gaseous ReO3Cl
functional: PBE0-D3(BJ)
permanent electric dipole moment: 1.81 D
HOMO eigenvalue: -10.10 eV
computed frontier orbital energy gap: 6.74 eV
zero-point vibrational correction: 29.9 kJ/mol
standard molar entropy at 298 K: 321 J/(mol K)
harmonic frequency of the mode with the highest IR intensity: 1031 1/cm

interfacial Au in the Cu(111)/N-TiN(111) coincidence interface (N-terminated TiN), one solute atom per 0.66 nm², matched at 4:3 surface cells, rotated by 30°, TiN strained by -2.4% and -2.4%
functional: RPBE
remark: not checked against measurements; an idealized interface, with no sites tried inside the TiN
segregation energy at the most stable site, relative to a substitutional site in bulk Cu (negative = favorable segregation): -0.05 eV